DFT results

compound; case; functional; remark; E_CBM - E(-1/-2) [eV]; E(-1/-2) - E_VBM [eV]
interstitial oxygen in amorphous InGaZnO4; site whose relaxed q = 0 state is a peroxy group, bonds in Å: first O to Ga 1.88 and Zn 2.07, second O to Zn 2.00 and 2.22; HSE06 hybrid DFT; "a learned potential made the glass; not checked against measurements, and a related check on crystals missed; a single hole may be bound too weakly; one site in one model; includes a lasting rearrangement of the glass"; 1.51; 1.07